Computed values

- P21/m Ta2Se3(10-1) on P4mm BaTiO3(110): r2SCAN+rVV10 with HSE06 band edges (remark: this method failed a lab check: a barrier's change between two metals on one substrate) electron barrier 0.32 eV, hole barrier 2.96 eV
- Rh₂Si/β-Ga₂O₃(001) interface: r2SCAN with HSE06 band edges (remark: this method failed its lab check) electron barrier 0.75 eV, hole barrier 3.44 eV
- single-layer MoSi₂N₄ contacted by Pt₃Sn(111): r2SCAN+rVV10 with HSE06 band edges (remark: this method failed a lab check: a barrier's change between two contacts, against spectra) electron barrier 0.698 eV, hole barrier 1.679 eV
- Rh₂Si/Si(111) interface: r2SCAN with HSE06 band edges electron barrier 0.65 eV, hole barrier 0.47 eV
- ScNiGa₂/ZnO(101̄0) interface: r2SCAN with HSE06 band edges (remark: this method failed its lab check) electron barrier -0.59 eV, hole barrier 3.08 eV
- Ni₂Si(001) contact to Al₄CO₄(110): r2SCAN+rVV10 with HSE06 band edges (remark: this method failed a lab check: a barrier's change between two metals on one substrate) electron barrier 2.35 eV, hole barrier 2.86 eV
- P42/mnm MoO2(100) on I4/mmm Ba2ZrO4(110): r2SCAN+rVV10 with HSE06 band edges (remark: this method failed a lab check: a barrier's change between two metals on one substrate) electron barrier 1.96 eV, hole barrier 2.65 eV
- single-layer ZrNCl contacted by PdTe₂: r2SCAN+rVV10 with HSE06 band edges (remark: this method failed a lab check: a barrier's change between two contacts, against spectra) electron barrier 0.286 eV, hole barrier 2.595 eV
- LaTe on Si(001): r2SCAN with HSE06 band edges (remark: this method failed its lab check) electron barrier 0.32 eV, hole barrier 0.79 eV
- V/CdSe(0001) interface: r2SCAN with HSE06 band edges (remark: this method failed a lab check: a barrier's change between two contacts on one III–V crystal; this method failed a lab check: a barrier's change between two nitrides or other such compounds on Si or Ge) electron barrier -0.24 eV, hole barrier 1.65 eV
- Ca on 6H-SiC(000-1): r2SCAN with HSE06 band edges (remark: this method failed its lab check) electron barrier 2.33 eV, hole barrier 0.58 eV
- Gd₃Si₅/Si(110) interface, with P segregated at the interface: r2SCAN with HSE06 band edges (remark: this method failed its lab check; 4f levels left out) electron barrier 0.22 eV, hole barrier 0.90 eV
- Zr(0001) on Sr-ended SrHfO3(010) (orthorhombic perovskite structure): r2SCAN+rVV10 with HSE06 band edges electron barrier 1.18 eV
- PdGa₅/AlN(0001̄) interface: r2SCAN with HSE06 band edges (remark: this method failed its lab check) electron barrier 2.86 eV, hole barrier 2.75 eV
- YSi/Si(001) interface, with Te segregated at the interface: r2SCAN with HSE06 band edges (remark: this method failed its lab check) electron barrier 0.38 eV, hole barrier 0.74 eV
- YGe(001) contact to InGaN₂(010) [wurtzite (10-10)]: r2SCAN+rVV10 with HSE06 band edges (remark: this method failed a lab check: a barrier's change between two metals on one substrate) electron barrier -0.17 eV, hole barrier 1.77 eV
- ErSi on Si(001), with segregated B: r2SCAN with HSE06 band edges (remark: this method failed its lab check; 4f levels left out) electron barrier 0.56 eV, hole barrier 0.56 eV
- Pm-3m LaPd3(110) on Pnma SrY2O4(001): r2SCAN+rVV10 with HSE06 band edges (remark: this method failed a lab check: a barrier's change between two metals on one substrate) electron barrier 1.43 eV, hole barrier 3.87 eV
- single-layer h-BN contacted by Os(0001): r2SCAN+rVV10 with HSE06 band edges electron barrier 3.515 eV, hole barrier 2.106 eV
- interstitial Cu at the C54-TiSi₂(111)/Si(001) interface, 1.12×10¹⁴ per cm²: r²SCAN (remark: another sort of site lies lower; an idealized interface; this method failed its lab check) electron barrier 0.43 eV, hole barrier 0.35 eV
- AgMg(110) on SnO2(110) (rutile structure): r2SCAN+rVV10 with HSE06 band edges electron barrier -0.70 eV
- Rh(001)/baddeleyite-structured ZrO₂(1̄11) interface: r2SCAN+rVV10 with HSE06 band edges electron barrier 2.06 eV
- Ni(111) on PbO(001) (litharge structure): r2SCAN+rVV10 with HSE06 band edges electron barrier 0.75 eV; vs experiment: Ni on PbO: Schottky barrier for electrons 0.96 eV (300 K, n-type)
- Zn/GaSb(110) interface: r2SCAN with HSE06 band edges (remark: this method failed a lab check: a barrier's change between two contacts on one III–V crystal; this method failed a lab check: a barrier's change between two nitrides or other such compounds on Si or Ge) electron barrier 0.46 eV, hole barrier 0.07 eV
- ScAl₃(111) contact to HfS₂(0001): r2SCAN+rVV10 with HSE06 band edges (remark: this method failed a lab check: a barrier's change between two metals on one substrate) electron barrier 0.27 eV, hole barrier 1.57 eV
- Nb3Pb on GaN(0001): r2SCAN with HSE06 band edges (remark: this method failed its lab check) electron barrier 0.79 eV, hole barrier 2.36 eV
- Fm-3m Ni(111) on P4/nmm LaCuOSe(101): r2SCAN+rVV10 with HSE06 band edges (remark: this method failed a lab check: a barrier's change between two metals on one substrate) electron barrier 1.48 eV, hole barrier 1.15 eV
- Ir(111) on CaSnO3(001) (orthorhombic perovskite structure): r2SCAN+rVV10 with HSE06 band edges electron barrier 1.22 eV
- ZrSi₂(010) contact to Fe₂O₃(011̄2): r2SCAN+rVV10 with HSE06 band edges (remark: this method failed a lab check: a barrier's change between two metals on one substrate) electron barrier 1.15 eV, hole barrier 2.29 eV
- Hf/Ga₂AsP(110) interface: r2SCAN with HSE06 band edges (remark: this method failed a lab check: a barrier's change between two contacts on one III–V crystal; this method failed a lab check: a barrier's change between two nitrides or other such compounds on Si or Ge) electron barrier 0.98 eV, hole barrier 0.83 eV
- P63/mmc Ti2GaC(0001) on P63/mmc InSe(0001): r2SCAN+rVV10 with HSE06 band edges (remark: this method failed a lab check: a barrier's change between two metals on one substrate) electron barrier 0.52 eV, hole barrier 0.60 eV
- Hf₅Si₃/4H-SiC(0001̄) interface: r2SCAN with HSE06 band edges (remark: this method failed its lab check) electron barrier 0.83 eV, hole barrier 2.31 eV